Computed values

1. the reaction Mo(C6H6)2(g) + 6 HCHO(g) → Mo(s) + 6 C2H2(g) + 6 CO(g) + 6 H2(g): RPBE//rev-vdW-DF2 (remark: this method missed its lab check, putting depositions too far uphill) electronic energy change of the reaction, ΔE 13.46 eV, reaction free energy ΔG(T = 200 °C, p_i = 1 bar for each gas) 4.06 eV, reaction free energy ΔG(T = 300 °C, p_i = 1 bar for each gas) 2.42 eV, reaction free energy ΔG(T = 400 °C, p_i = 1 bar for each gas) 0.76 eV
2. reaction Ru(dmbd)(CO)3(g) → Ru(s) + dmbd(g) + 3 CO(g), dmbd: 2,3-dimethylbutadiene: rev-vdW-DF2 (remark: this method missed its lab check, putting depositions too far uphill) electronic energy change of the reaction, ΔE 2.86 eV, reaction free energy ΔG(T = 200 °C, p_i = 1 bar for each gas) 0.55 eV, reaction free energy ΔG(T = 300 °C, p_i = 1 bar for each gas) 0.10 eV, reaction free energy ΔG(T = 400 °C, p_i = 1 bar for each gas) -0.33 eV